DFT results

formula; theory; result
film of InSb(100) [F-43m] on PbTe(100) [Fm-3m]; r2SCAN+rVV10 with HSE06 band edges; "valence offset (film less substrate) 0.503 eV; conduction offset (film less substrate) 0.206 eV"
TiAl3(112) [I4/mmm] on a HfO2(10-1) [P2_1/c] substrate; r2SCAN+rVV10; "shortest distance across 1.88 Å; interface dipole 0.737 eV"